Computed values

- LaRu4Sb12 (Im-3), r2SCAN structure: r2SCAN + Boltzmann transport with a constant mean free path (remark: not checked against measurements) Δρ$_{⊥}$/ρ$_{0}$ (orbital, averaged over three axes, Bλ = 100 T·nm) 2.0 %, Δρ$_{⊥}$/ρ$_{0}$ (orbital, averaged over three axes, Bλ = 1000 T·nm) 62 %, orbital Δρ$_{∥}$/ρ$_{0}$ averaged over three axes at Bℓ = 100 T·nm 1.3 %, orbital Δρ$_{∥}$/ρ$_{0}$ averaged over three axes at Bℓ = 1000 T·nm 28 %
- amorphous indium-gallium oxide (1:2 In:Ga), In atom (bonded to 6 O at 2.09 to 2.62 Å), defect-free, melt-quenched sample 2: LAK on r2SCAN geometries (remark: such values missed their lab check, which had only other elements; a learned potential made the glass) C_Q(¹¹⁵In) 243 MHz
- TiCl4 adsorbed on Si-terminated C49-TiSi2(021) (axes a < c < b): rev-vdW-DF2 longest Ti–Cl bond in the adsorbed species 2.19 Å
- zinc-blende GaSb (F$\bar{4}$3m, No. 216), Ru$_{Ga}$ center: r2SCAN+rVV10 with HSE06 band edges (remark: an unsure finite-size correction) zero-phonon line for electron capture in charge state +1 0.61 eV
- amorphous indium-zinc oxide (1:1 In:Zn), In atom (bonded to 6 O; 3.62 Å from the defect) at interstitial H (charge -1; as H on metal; nearest metals Zn at 1.7 Å, In at 1.9 Å, Zn at 2.5 Å, Zn at 3.2 Å and In at 3.3 Å): DFT (r2SCAN) (remark: such values missed their lab check, which had only other elements; a learned potential made the glass; usually not the lowest form at this charge) C_Q(¹¹⁵In) 24 MHz, electric-field-gradient (EFG) asymmetry η 0.73
- diamond cubic Si, Zr$_{i}$ center, charge 0, spin 1, about C3v symmetry, nucleus: Zr with 10 Si at 2.48 to 2.83 Å, part of the defect and with the most spin: r2SCAN on HSE06 geometries (remark: hardly checked against measurements for such a metal; the ground state is unsure; not fully relaxed; the orbital term is left out, and may be large; the isotropic part lacks core polarization; in a test radical the isotropic part was over 25% off the all-electron value) axial hyperfine parameter b of ⁹¹Zr (defined by A∥ = a + 2b) 2.24 MHz
- Al(CH$_{3}$)$_{2}$Cl/θ-CuAl$_{2}$(001) (Al termination, Cl precoverage 8.2 nm⁻²), 1.46 nm² of surface per periodic cell: rev-vdW-DF2 (remark: this method missed its lab check on clean surfaces; the surface itself rearranges) chemisorption or physisorption energy (negative if bound) -0.42 eV
- substrate-free ZrO$_{2}$ film 4 cation layers thick, cut parallel to the (100) plane of the cubic Fm-3m crystal, no adsorbates: HSE06 on r2SCAN+rVV10 geometries (remark: not checked against measurements) relative energy of the parent bulk polymorph, referenced to bulk monoclinic P21/c 169.9 meV per cation
- amorphous mixed oxide of indium, gallium and zinc in the atomic proportions 2:1:2, O atom (neighbours Zn at 1.93 Å (which has 4 O), In at 2.09 Å (5 O), In at 2.14 Å (6 O); 2.01 Å from the defect) at an O vacancy (charge +2; the missing O was bonded to 2 In and 2 Zn; nearest metals Zn at 1.8 Å, In at 2.3 Å, Zn at 2.9 Å, In at 2.9 Å and Zn at 3.2 Å): HSE06 ΔSCF on r2SCAN geometries (remark: not checked against measurements; a learned potential made the glass; without the cell's charged background, about 0.2 eV higher per unit of positive charge) oxygen 1s core-level binding energy minus its mean value in the film without defects -0.32 eV
- Mn-doped antipolar orthorhombic Pbca Hf$_{0.5}$Zr$_{0.5}$O$_{2}$ with 3.12% Mn on the cation sites and 1.56% charge-compensating O vacancies on the O sites, σ = 0, single SQS configuration, Zr$_{16}$Hf$_{15}$MnO$_{63}$: r2SCAN+rVV10 (remark: not checked against measurements) pseudocubic lattice parameter, shortest axis 5.010 Å, intermediate pseudocubic lattice constant 5.079 Å, longest pseudocubic lattice parameter 5.238 Å
- a-Al$_{2}$O$_{3}$ (7.2 OH/nm²) after the reaction O-H* + Mo(NtBu)2(NMe2)2 → O-Mo(NtBu)2(NMe2)* + HNMe2, reaction Mo(NtBu)2(NMe2)* + H2 → MoH(NtBu)2* + HNMe2, supercell area 2.22 nm², p$_{gas}$ = 10 Pa: transition-state theory on r2SCAN+rVV10 (remark: not checked against measurements; one patch of a glass that a learned potential made; the precursor's own reaction is doubtful; the slab has a lower form) activation energy of the reaction from the adsorbed state, from the local Arrhenius slope at 250 °C 1.29 eV, log10 A (s⁻¹), reaction from the adsorbed state, 250 °C 10.5, base-10 logarithm of the unimolecular rate constant from the adsorbed state in s⁻¹ at 250 °C -1.9, decadic logarithm of the reverse reaction rate constant, k in s⁻¹, at 250 °C 3.7, Arrhenius activation energy for desorption of the gaseous product at 250 °C 1.09 eV, log10(A$_{des}$ / s⁻¹) for the gaseous product at 250 °C 18.3
- a single Cu adatom on one layer of pseudomorphic Cu on Co(0001): RPBE (remark: the same calculation in r2SCAN+rVV10 missed its lab check on metal adatoms; the added element's arrangement is assumed) adsorption energy referenced to the isolated gas-phase atom (negative if bound) -2.407 eV
- AlN(0001) with H background coverage around the reaction site, reaction Mg(C5H5)2(g) + NH2* → NH(MgC5H5)* + C5H6(g) (exchange with a surface group; the two bonds swap partners) at a surface Al atom, 75% H coverage of the top-layer atoms, H bonded to a neighbouring Al, lateral cell area 1.00 nm²: rev-vdW-DF2//r2SCAN+rVV10 (remark: not checked against measurements; the surface rearranged as it relaxed) transition-state energy relative to an intermediate 1.71 eV, ΔE‡ measured from the infinitely separated reactants 0.31 eV, reverse barrier from an intermediate 1.47 eV
- freestanding ($\bar{1}$11)-oriented monoclinic Hf$_{0.5}$Zr$_{0.5}$O$_{2}$ (P21/c) thin film with a thickness of 5 cation layers, alternating planes of hafnium and zirconium, oxygen atoms added as peroxide, 1 on each face per 44 Å² cell: r2SCAN+rVV10 (remark: not checked against measurements) mean bond length of peroxide O bound to 2 cations (at the face with the lower vacuum level) 2.23 Å, mean Bader charge of peroxide O bound to 2 cations (at the face with the lower vacuum level) -0.62 e, mean bond length of peroxide O bound to 3 cations (at the face with the lower vacuum level) 2.24 Å, mean Bader charge of peroxide O bound to 3 cations (at the face with the lower vacuum level) -0.79 e
- O vacancy with 2 added H near the a-SiO$_{2}$/a-InGaZnO$_{4}$ interface (model 2), 1.2 Å into the a-InGaZnO$_{4}$ from interface 1: hybrid DFT (HSE06) (remark: one site in one model; the passivant doesn't stay bonded at the defect) total spin magnetic moment (q = +3) 1 μB, max. Hirshfeld spin per atom (Zn, q = +3) 0.31 μB
- indium gallium zinc oxide InGaZnO$_{4}$ (P2/m, No. 10), Hg$_{Ga}$ center, cation-ordered structure, total magnetic moment 0 μB for q = +1 and 1 μB for q = 0: DD-r2SCAN configuration-coordinate difference ΔQ between the q = +1 and q = 0 equilibrium geometries 1.72 amu^½ Å, largest single-atom relaxation between charge states +1 and 0 0.14 Å
- intermetallic Ca$_{3}$Ag$_{8}$ (Im$\bar{3}$m, No. 229), relaxed using the r2SCAN functional: hybrid DFT (HSE06) Sharvin conductance per unit area through the (001) plane 0.372 ×10¹⁵ S/m², Sharvin conductance per unit area through the (110) plane 0.377 ×10¹⁵ S/m², Sharvin conductance per unit area through the (111) plane 0.382 ×10¹⁵ S/m²
- germanium–rhodium neutral-atom pair in isolation, most stable electronic state found, E = 0 for the dissociated atoms: scalar-relativistic PBE0 (remark: not checked against measurements) interatomic potential at 0.7 Å 652.5 eV, interatomic potential at 0.8 Å 397.2 eV, interatomic potential at 0.9 Å 248.6 eV, interatomic potential at 1 Å 156.9 eV, interatomic potential at 1.1 Å 97.94 eV, interatomic potential at 1.2 Å 59.50 eV
- indium-doped Al$_{0.83}$Sc$_{0.17}$N, rocksalt phase, doping level 8.33% of cation sites, σ = 0, single SQS configuration, Al$_{36}$Sc$_{8}$In$_{4}$N$_{48}$: HSE06 on r2SCAN+rVV10 geometries (remark: the same calculation in r2SCAN+rVV10 missed its lab check) total energy relative to the wurtzite structure 280.7 meV per formula unit
- breakdown of SiFN(CH$_{3}$)$_{2}$ already adsorbed on Ni/Si-terminated NiSi(111) into N(CH$_{3}$)$_{2}$* and SiF*: optB88-vdW//rev-vdW-DF2 (remark: not checked against measurements; the surface itself rearranges) ΔE of reaction with adsorbates at infinite separation -0.20 eV
- zinc-blende BP (F$\bar{4}$3m, No. 216), Cl$_{i}$ center, chemical potentials referenced to the elemental phases: hybrid DFT (HSE06) (remark: a lower state may be missing; not converged with the cell's size; not checked against measurements) formation energy in the -1 charge state with the Fermi level at the valence band maximum 9.91 eV
- Nb (Im-3m), free-standing 0.5 nm thick (100) film, 3 atomic layers: PBEsol on rescaled r2SCAN geometries density of states at the Fermi level 0.957 states/(eV atom)
- wurtzite GaN with 16.7% Gd on the cation sublattice, (0001)-oriented film at -2% epitaxial strain, biaxial, one Ga$_{40}$Gd$_{8}$N$_{48}$ special quasirandom structure, uniform switching through the hexagonal layered (h-BN-type) phase: r2SCAN+rVV10 (remark: not checked against measurements) ferroelectric switching barrier 537.2 meV per formula unit, reaction energy of polarization switching, E$_{final}$ − E$_{initial}$, without dopant rearrangement 6.2 meV per formula unit
- GaN capped with Si$_{3}$N$_{4}$ on its polar surfaces, Si atom (bonded to 2 N at 1.80 to 1.98 Å and 1 Si at 2.34 Å; 1.4 Å from the defect's centre; 4.2 Å into the amorphous Si3N4 from the interface at the Ga face (0001) of GaN) at an N vacancy (charge -1; 5.1 Å into the amorphous Si3N4 from the interface at the Ga face (0001) of GaN) in a stack: PBEsol ΔSCF on HSE06 geometries (remark: atoms' shifts narrowly missed their lab check; one small model of the interface; includes a wider rearrangement of the stack; the frozen core made Si's shifts 12% too large in test molecules; not converged with the cell's size) ΔBE(Si 2p) vs. the interior mean of defect-free amorphous Si$_{3}$N$_{4}$ -2.42 eV, initial-state Si 2p CLS vs. the mean line of the defect-free a-Si$_{3}$N$_{4}$ interior -1.87 eV
- H-transfer step from adsorbed CH$_{3}$CHOH to the Rh(111) surface, CH$_{3}$CHOH* → CH$_{3}$CHO* + H*: r2SCAN+rVV10//rev-vdW-DF2 (remark: the same calculation in rev-vdW-DF2 missed its lab check; the slab's lower magnetic state isn't used) activation energy from the adsorbed reactant 0.77 eV
- amorphous carbon-doped silicon oxide (SiCOH) with a methyl/Si molar ratio of two thirds (represented by Si$_{27}$C$_{18}$O$_{45}$H$_{54}$), one HF molecule, most stable site in a single supercell, center 2.59 Å from the nearest unperturbed host atom, shortest guest–host distance d(H–O) = 1.72 Å, static: r2SCAN+rVV10 (remark: the glass is a bond-switching model) rigid-host harmonic ω$_{max}$ of the guest 3580 cm⁻¹, 2nd highest harmonic normal-mode frequency of the gas species with the glass network fixed 710 cm⁻¹, 3rd highest harmonic normal-mode frequency of the gas species with the glass network fixed 650 cm⁻¹, rigid-host harmonic frequency ω of guest mode 4 (in descending order of frequency) 170 cm⁻¹, rigid-host harmonic frequency ω of guest mode 5 (in descending order of frequency) 80 cm⁻¹, rigid-host harmonic frequency ω of guest mode 6 (in descending order of frequency) 50 cm⁻¹
- the gas-phase reaction TaMe4 → TaMe3 + Me: a collision-limit estimate on ωB97M(2)//PBE0-D3(BJ) (remark: not checked against measurements; a ground state's spin is unsure) upper bound on log10(k∞/s⁻¹) at 200 °C -15.3, upper bound on log10(k∞/s⁻¹) at 300 °C -9.5, upper bound on log10(k∞/s⁻¹) at 400 °C -5.4
- AlCl4 adsorbed at the Al-terminated γ-TiAl(110) surface: RPBE//rev-vdW-DF2 (remark: the same calculation in rev-vdW-DF2 missed its lab check) formation energy relative to Al(s), HCl(g) and H$_{2}$(g) -4.78 eV
- intermediate in the homogeneous gas-phase conversion of AlCl3 and N2H4 into Al(NH2NH)Cl2 and HCl via protolysis, singlet, whose only reacting bonds are the old H-N and the new Al-N, off the path: PBE0-D3(BJ)//ωB97X-D3(BJ) (remark: not checked against measurements) enthalpy minus the summed enthalpies of the isolated reactants, all at 298 K -4.6 kJ/mol
- gas-phase reaction TaMe5 + H2O → TaMe4(OH) + CH4: ωB97M(2)//PBE0-D3(BJ) (remark: not checked against measurements; the barrier from the reactants' complex may be much higher) one-step enthalpic barrier at 298 K, measured from the isolated reactants 6.2 kJ/mol
- MgAl$_{2}$O$_{4}$ spinel (Fd$\bar{3}$m, No. 227), Hf$_{Mg}$ center: DFT (r2SCAN) shortest Hf–O bond length, q = +1 1.93 Å, Hf displacement from the ideal lattice site, charge state +1 0.25 Å, shortest Hf–O bond length, q = 0 1.93 Å, Hf displacement from the ideal lattice site, charge state 0 0.32 Å
- amorphous mixed oxide of indium, gallium and zinc in the atomic proportions 2:1:3, O atom (bonded to 1 In and 3 Zn; 3.18 Å from the defect) at an O vacancy (charge 0; the missing O was bonded to 1 In, 1 Ga and 2 Zn; nearest metals Ga at 1.7 Å, In at 1.9 Å, Zn at 2.0 Å, Zn at 2.6 Å and Ga at 2.8 Å): DFT (r2SCAN) (remark: not checked against measurements; a learned potential made the glass; it may ionize in a larger cell; with the core hole its sign may differ) initial-state chemical shift of the O 1s binding energy from its mean in the defect-free film -0.12 eV, initial-state contribution to the O 1s binding energy shift, referenced to the same atom with no defect present -0.41 eV